Computed values

With LAK on r2SCAN geometries, we obtain for the 36 Ga atoms in amorphous In-Ga-Zn oxide (In:Ga:Zn = 2:3:1) (defect-free, quenched sample 4) (remark: such values missed their lab check; a learned potential made the glass) a mean absolute ⁷¹Ga quadrupolar coupling constant C_Q over all sites of 13.6 MHz, a mean gallium-71 quadrupolar coupling magnitude C_Q for the 24 atoms with 4 oxygen nearest neighbours of 13.8 MHz and a mean gallium-71 quadrupolar coupling magnitude C_Q for the 10 atoms with 5 oxygen nearest neighbours of 13.7 MHz. With r2SCAN with semicore states, we obtain for the 6 Ga atoms in amorphous mixed oxide of indium, gallium and zinc in the atomic proportions 5:1:6 (quenched sample no. 7, free of defects) (remark: such values missed their lab check; a learned potential made the glass) a mean absolute ⁷¹Ga quadrupolar coupling constant C_Q over all sites of 13.7 MHz.